First-principles data

Q: What does r²SCAN on HSE06 geometries give for Ca on Zr's site next to N on O's site in monoclinic ZrO2 in P21/c (charge +2, spin 1/2, on the O site with 3 Zr at a mean 2.09 Å, about C1 symmetry, nucleus: Zr with 7 O at 2.04 to 2.49 Å, 3.41 Å from the atom with the most spin) (remark: the isotropic part is numerically unsure by about 3 MHz; the isotropic part lacks core polarization; in a test radical the isotropic part was over 25% off the all-electron value)?
A: The isotropic ⁹¹Zr hyperfine coupling a is -7.14 MHz.

Q: What does harmonic transition-state theory on RPBE//rev-vdW-DF2 give for the reaction Ni(CH2CHCH2)(Cp)* → Ni(CH2CHCH2)* + (Cp)* on Ni/Si-terminated NiSi(111) precovered with 2.6 H per nm² (1.16 nm² of surface per periodic cell) (remark: the layer rearranges into a higher form than its reference, and a lower one may exist; the barrier may be too high, as the path starts above the reactants' lowest state; DFT didn't follow the whole path; may be too fast, as any rise to the separated fragments isn't counted; the reactant is unbound in this method, so this means little)?
A: The log10 of the forward rate constant in s⁻¹ (200 °C) is 5.9, the log10 of the forward rate constant in s⁻¹ (300 °C) is 7.2 and the log10 of the forward rate constant in s⁻¹ (400 °C) is 8.1.

Task: estimate the r²SCAN result for the C_{O}-H_{i} associate in alpha-Al2O3 in R-3c (total magnetic moment 1 μB for q = -2 and 0 μB for q = -3) (remark: one charge is never the lowest (negative U); the pair isn't bound at some charges).
Answer: mass-weighted displacement ΔQ between the charge states (-2/-3) 2.66 amu^½ Å and largest displacement of an atom between the charge states (-2/-3) 0.30 Å

Task: estimate the r²SCAN ΔSCF result for a Ga atom (neighbours O at 1.80, 1.84, 1.90 and 2.11 Å; nearest metal Ga at 2.96 Å; 1.79 Å from the defect) at an O vacancy (charge +2; the missing O was bonded to 3 Ga; nearest metals Ga at 1.8 Å, Ga at 1.9 Å, Ga at 3.3 Å, Ga at 3.5 Å and Ga at 3.6 Å) in amorphous indium gallium oxide with an atomic In:Ga ratio of 1:5 (remark: not checked against measurements; a learned potential made the glass; includes a lasting rearrangement of the glass; without the cell's charged background, about 0.2 eV higher per unit of positive charge).
Answer: core-level Ga 2p binding-energy shift (relative to its element's mean in the defect-free film) 0.82 eV

Q: What does r²SCAN give for R3m-phase InGaZnO4 doped on the Ga site at Sb/(Sb + Ga) = 25 at.% (3.1×10²¹ Sb atoms/cm³) (crystalline, Ga and Zn in distinct layers, ordered neutral dopants, lattice constants fixed at pristine r2SCAN values, dopant site symmetry m, SOC neglected) (remark: not checked against measurements)?
A: The calculated band gap of the undoped host is 1.748 eV.

Q: What does r²SCAN+rVV10 give for the ligand transfer F* + CH3COCl → Cl* + CH3COF, which hands Cl to a top Zr atom (originally bonded to 6 F) on (100) surface of β-ZrF4 (simulation cell with a 1.54 nm² cross-section parallel to the surface) (remark: not checked against measurements)?
A: The adsorption energy before reaction (negative if bound) is -1.31 eV, the reaction energy (from the separated reactants to the separated products) is 0.09 eV, the reaction energy (from the separated reactants to the adsorbed products, before desorption) is -0.43 eV and the desorption energy of the gaseous product is 0.52 eV.

Q: What does PBE0-D3(BJ)/SMD//B3LYP-D4 give for the aqueous cleavage of the Y-O bond of YCl2(H2O)-OY(OH)2(H2O) (a cluster model of Y2O3) by HF with H3O⁺ (3 further explicit waters, etchant at 1 mol/L, its parts already together, a path on which the metal first binds the new group) (remark: this method missed its lab check; includes the metal's uptake of water; the metal may hold too few waters; forms with a further bridge, which can be much lower, were left out)?
A: The Gibbs energy of the product complex relative to the separated reactants (25 °C) is -184.7 kJ/mol.

Task: estimate the r²SCAN ΔSCF on HSE06 geometries result for an Al atom (bonded to 5 O at 1.74 to 2.03 Å; 3.8 Å from the defect's centre; 1.4 Å into the amorphous Al2O3 from the interface) at an O vacancy with 2 N in place of 2 O beside it (charge +4; 0.9 Å into the amorphous Al2O3 from the interface) in a stack of amorphous-Al2O3/bixbyite-In2O3(001) stack (remark: atoms' shifts narrowly missed their lab check; one small model of the interface; includes a wider rearrangement of the stack; atoms move off their sites; the frozen core made Al's shifts 12% off in test molecules).
Answer: core-level Al 2p binding-energy shift (relative to the same atom without the defect) 1.34 eV

Task: estimate the rev-vdW-DF2 result for an ordered monolayer of the carboxylic acid C19H38O2 (R-COOH → RCOO* + ½ H2, R = octadecyl) on adsorbate-free Re(0001) surface (surface density 5.08 molecules per nm², 1 in each cell) (remark: this kind of calculation missed its lab check; such tilts were far too large).
Answer: tilt of the tails from the surface normal 32 degrees

Task: estimate the HSE result for the Lu_{Hf}-Zr_{Hf} associate in baddeleyite-type HfO2 (charge 0, spin 1/2, about C1 symmetry, nucleus: Zr with 7 O at 2.01 to 2.27 Å, part of the defect, 3.8 Å from the atom with the most spin) (remark: the isotropic part is numerically unsure by about 3 MHz; the isotropic part lacks core polarization).
Answer: principal ⁹¹Zr hyperfine value (smallest in size) 0.18 MHz, principal ⁹¹Zr hyperfine value (middle in size) 0.40 MHz and principal ⁹¹Zr hyperfine value (largest in size) 0.46 MHz

Task: estimate the r²SCAN with HSE06 band edges + a hydrogenic model with r²SCAN's band mass result for the Re_{In} defect in wurtzite InN (remark: an unsure finite-size correction; spin-orbit coupling matters here, and is left out; less sure for a partly filled d or f shell; this method missed its lab check).
Answer: transition level above valence band (+1/0) 0.67 eV and transition level below conduction band (+1/0) 0.01 eV

Q: What does r²SCAN give for substitutional V on the Si site at a perfect screw dislocation in SiC in F-43m (Burgers vector 1/2⟨110⟩, line along ⟨110⟩, core structure: glide set, reconstructed with a double period, one defect per 12.3 Å of line) (remark: this method missed its lab check in Si)?
A: The binding energy to the dislocation (positive if they attract, Fermi level at mid-gap, charge 0 at the core and +1 in the bulk) is 0.97 eV, the binding energy to the dislocation (positive if they attract, charge +1) is 0.85 eV and the binding energy to the dislocation (positive if they attract, charge 0) is 1.18 eV.

Task: estimate the LAK on r²SCAN geometries result for an O atom (bonded to 3 Ga; to 2 Ga and 1 Zn without the defect; 3.95 Å from the defect) at interstitial H (charge +1; as a hydroxyl; nearest metals Ga at 2.5 Å, Ga at 2.6 Å, Ga at 2.6 Å, Ga at 2.7 Å and Ga at 3.3 Å) in amorphous gallium zinc oxide with an atomic Ga:Zn ratio of 5:1 (remark: such values missed their lab check; a learned potential made the glass; includes a lasting rearrangement of the glass).
Answer: quadrupole coupling C_Q of ¹⁷O 4.82 MHz

Task: estimate the PBEsol on HSE06 geometries result for F on O's site next to a vacancy of Ga in beta-Ga2O3 in C2/m (charge -1, spin 1/2, on the Ga site with 4 O at a mean 1.84 Å and the O site with 3 Ga at a mean 1.91 Å, about Cs symmetry, nucleus: F with 2 Ga at 1.95 to 1.96 Å, part of the defect, 7.44 Å from the atom with the most spin).
Answer: net spin on the atom (in its Voronoi cell) 0.000 electrons

Task: estimate the RPBE//rev-vdW-DF2 result for cyclo[C(CH2CH3)CH2CH2CH2CH]* → cyclo[C(CH2CH3)CH2CH2CHCH]* + H* on Co/Si-terminated CoSi2(110) (remark: not checked against measurements).
Answer: reaction energy (each species adsorbed separately) 0.34 eV

Q: What does transition-state theory on r²SCAN+rVV10 give for the reaction Ge-Ge + HCl → Ge-Cl + H-Ge of one molecule with one Ge-Ge bond in amorphous phase of GeSe (one typical site, d(Ge–Ge) = 2.47 Å, attacked Ge bound to 2 Se + 2 Ge, leaving Ge to 2 Se + 2 Ge, ∠(attacked–leaving–neighbor) = 91°, 102°, 151°) (remark: not checked against measurements; a learned potential made the glass; the highest of 2 saddles; a higher saddle may lie on the way; no tunnelling or back reaction)?
A: The log10 of the prefactor in s⁻¹ (including the zero-point term, 900 °C) is 12.6.

Q: What does LAK on r²SCAN geometries give for an O atom (bonded to 2 Ga and 1 Zn; 3.55 Å from the defect) at interstitial H (charge -1; as a hydroxyl; nearest metals Zn at 2.2 Å, Ga at 2.5 Å, Zn at 2.5 Å, Zn at 2.7 Å and Ga at 3.0 Å) in amorphous gallium zinc oxide with an atomic Ga:Zn ratio of 1:1 (remark: such values missed their lab check; a learned potential made the glass; metals trap two of the electrons)?
A: The quadrupole coupling C_Q of ¹⁷O is 5.09 MHz.

Q: What does r²SCAN give for an O atom (bonded to 4 In; 3.76 Å from the defect) at interstitial H (charge -1; as a hydroxyl; nearest metals In at 2.5 Å, In at 2.7 Å, In at 2.8 Å, Ga at 2.8 Å and Ga at 2.9 Å) in amorphous mixed oxide of indium, gallium and zinc in the atomic proportions 10:1:1 (remark: not checked against measurements; a learned potential made the glass; it may ionize in a larger cell; metals trap two of the electrons, and in HSE06 such forms are almost never as stable as charge +1; without the cell's charged background, about 0.2 eV higher per unit of positive charge; with the core hole its sign may differ)?
A: The initial-state O 1s binding-energy shift (relative to its element's mean in the defect-free film) is -0.23 eV and the initial-state O 1s binding-energy shift (relative to the same atom without the defect) is 0.06 eV.

Q: What does LC-ωPBE-D3(BJ)/SMD//B3LYP-D4 give for aqueous Si-N bond rupture in the Si(OSiH3)3-NHSiH3 cluster model of Si oxynitride with H2PO4⁻ as the etching species (3 added explicit waters, c(etchant) = 1 mol/L, along the associative path) (remark: this method missed its lab check; ωB97M-V's Si-N barriers are far below those from measured etch rates)?
A: The Gibbs energy barrier at 25 °C (largest rise from the reactants or any minimum reached first) is 56.3 kJ/mol and the log10 of the Eyring rate per bond in s⁻¹ (25 °C, 1 mol/L of etchant) is 2.9.

Task: estimate the HSE06-D3(BJ)//r²SCAN+rVV10 result for the etch step (*O)SiF3 + HF(g) + HF(g) → *OH + HF(g) + SiF4(g) (HF breaking the last Si-O back bond, with a second HF as the proton's relay; once the site has reacted with 2 HF; the site also has a dative bond to *NH2) on a-Si2N2O with coverages of 1.7 nm⁻² for NH2, 3.4 nm⁻² for OH and 3.4 nm⁻² for NH (reacting Si with initial Si–F 1.64, 1.64, 1.67 Å, Si–N 1.75 Å and Si–O 1.77 Å, 1.77 Å bond cleaved, 1.18 nm² supercell) (remark: its edge-sharing tetrahedra may be unusually reactive; one patch of a glass that a learned potential made; one site of one small amorphous model; the reference surface relaxed to a lower form; the surface is metastable, as it has a lower form).
Answer: calculated gap of the thin slab with its surface states (after the step, with any gaseous product gone) 4.93 eV, highest occupied level of the slab (after the step, with any gaseous product gone, relative to vacuum) -5.92 eV and lowest unoccupied level of the slab (after the step, with any gaseous product gone, relative to vacuum) -0.99 eV

Task: estimate the DD-PBE0 on HSE06 geometries result for the Cr_{Ti} defect in anatase TiO2 in I41/amd (charge 0, spin 1, about C2v symmetry, nucleus: Ti with 6 O at 1.94 to 1.98 Å, 3.75 Å from the atom with the most spin, mean of 2 alike) (remark: not checked against measurements).
Answer: quadrupole coupling eQVzz/h of ⁴⁷Ti 9.10 MHz

Task: estimate the r²SCAN+rVV10 result for the etch step (*N)SiF3 + HCl(g) → *NH + SiClF3(g) (HCl breaking the last Si-N back bond; once the site has reacted with 2 HF) on amorphous Si3N4 slab bearing 4.3 NH2 and 4.3 NH per square nanometer of surface (surface Si with pre-reaction bonds to F of 1.57, 1.58 and 1.59 Å and to N of 1.68 Å, of which the 1.68 Å one breaks, lateral cell area 1.16 nm²) (remark: not checked against measurements; one patch of a glass that a learned potential made; one site of one small amorphous model; the reference surface relaxed to a lower form; the surface is metastable, as it has a lower form).
Answer: reaction energy (from the separated reactants to the separated products, at the best site found) -0.22 eV

Q: What does PBEsol on HSE06 geometries give for a vacancy of Ga next to interstitial H in zinc-blende GaP in F-43m (charge 0, spin 1, about C3v symmetry, nucleus: Ga with 4 P at 2.36 to 2.38 Å, 2.36 Å from the atom with the most spin, mean of 6 alike) (remark: rough, as it's sensitive to the k-mesh; the isotropic part lacks core polarization)?
A: The isotropic ⁶⁹Ga hyperfine coupling a is -4.56 MHz and the axial ⁶⁹Ga hyperfine coupling b (A∥ = a + 2b) is 2.84 MHz.

Task: estimate the HSE06 on r²SCAN geometries result for an In atom (bonded to 6 O; 3.46 Å from the defect) at interstitial H (charge +1; as a hydroxyl; nearest metals Ga at 2.4 Å, Ga at 2.5 Å, Zn at 2.6 Å, Zn at 2.7 Å and Ga at 2.9 Å) in amorphous mixed oxide of indium, gallium and zinc in the atomic proportions 1:3:6 (remark: such values missed their lab check, which had only other elements; a learned potential made the glass).
Answer: quadrupole coupling C_Q of ¹¹⁵In 234 MHz

Task: estimate the r²SCAN on r²SCAN+rVV10 geometries result for the reaction Si-Si + H2S → Si-SH + H-Si of one molecule with one Si-Si bond in a-SiC:H (42 at.% H, Si40C44H60) (one typical site, d(Si–Si) = 2.39 Å, attacked Si coordination 1 H + 2 C + 1 Si, leaving Si coordination 2 C + 2 Si, angles to the bond at the leaving atom 95°, 115°, 130°) (remark: the same calculation in r2SCAN+rVV10 missed its lab check on reaction energies; the glass is a bond-switching model).
Answer: reaction energy (from the free gas and the empty glass, negative if favourable) 1.59 eV

Q: What does binary-encounter-Bethe (BEB) theory on G0W0 levels//ωB97X-D3(BJ) give for gaseous SiH3(NSi2H6) (name: trisilylamine (TSA)) (remark: not checked against measurements)?
A: The total electron-impact ionization cross section at 12 eV is 0.236 Å², the total electron-impact ionization cross section at 15 eV is 2.05 Å², the total electron-impact ionization cross section at 20 eV is 5.93 Å², the total electron-impact ionization cross section at 30 eV is 11.2 Å², the total electron-impact ionization cross section at 50 eV is 14.6 Å² and the total electron-impact ionization cross section at 70 eV is 14.9 Å².

Task: estimate the r²SCAN ΔSCF result for the Hf_{La}-Sr_{La} associate in A-type La2O3 (charge -2, on the O site with 4 La at 2.37 to 2.45 Å, atom: Hf with 6 O at 2.08 to 2.18 Å, part of the defect) (remark: such values missed their lab check, which had only other elements; the frozen core may make Hf's shifts 10 to 20% too large).
Answer: core-level Hf 4f binding-energy shift (relative to Hf on La's site at charge +1) -0.69 eV, initial-state part of the Hf 4f shift (relative to Hf on La's site at charge +1) -0.40 eV and final-state (screening) part of the Hf 4f shift (relative to Hf on La's site at charge +1) -0.29 eV

Task: estimate the optB88-vdW on rev-vdW-DF2 geometries result for an ordered monolayer of the sulfonic acid C4H10O3S (R-SO3H → RSO3* + H*, R = butyl, H* on a surface anion) on clean rutile SnO2(110) slab (remark: not checked against measurements; sensitive to the slab's thickness; a small difference, which magnifies errors).
Answer: reaction energy per added molecule (on going from 2.33 to 3.11 per nm², negative if favourable) -2.1 eV

Task: estimate the r²SCAN+rVV10 result for a ferroelectric Pca2_1 Hf0.5Zr0.5O2(001) film sandwiched between N-terminated TiN(111) electrodes under short-circuit conditions (10 cation layers, ordered alloy, rock-salt TiN strained to match the film, abrupt interfaces, single domain, polarization referenced to cubic fluorite) (remark: this method missed its lab check; an electrode reconstructed; includes any change in the interface's bonding).
Answer: change in the electron barrier on polarization switching (pointing away from the electrode minus toward it) -1.65 eV and effective screening length -0.104 Å

Q: What does DD-r²SCAN give for the Mo_{In}-v_{In} associate in cubic In2O3 (In sites: CN = 6 to O, d_avg = 2.19 Å, and CN = 6 to O, d_avg = 2.19 Å, M = 1 μB (q = +3), 0 μB (q = +2)) (remark: one charge is never the lowest (negative U); such barriers missed their lab check, and real ones can be far lower)?
A: The Marcus capture barrier (electron capture at charge +3) is 0.00 eV.

Q: What does rev-vdW-DF2 give for the reaction vtms* → Si(CH3)2(CHCH2)* + CH3* on Al/Cu-terminated η2-CuAl(001) (axes b < c < a) (vtms: vinyltrimethylsilane, SiC5H12) (remark: this method missed its lab check)?
A: The activation barrier from the adsorbed reactant is 1.59 eV and the energy of the transition state relative to the gas-phase reactant is -0.08 eV.

Task: estimate the LAK on r²SCAN geometries result for a Zn atom (bonded to 4 O; 2.80 Å from the defect) at an O vacancy holding one H (charge -1; as H on metal; the missing O was bonded to 1 Ga and 3 Zn; nearest metals Zn at 1.7 Å, Ga at 2.1 Å, Zn at 2.5 Å, Zn at 2.8 Å and In at 2.8 Å) in amorphous In-Ga-Zn oxide (In:Ga:Zn = 2:1:2) (remark: such values missed their lab check; a learned potential made the glass; it may ionize in a larger cell; metals trap two of the electrons, and in HSE06 such forms are almost never as stable as charge +1).
Answer: quadrupole coupling C_Q of ⁶⁷Zn -23.1 MHz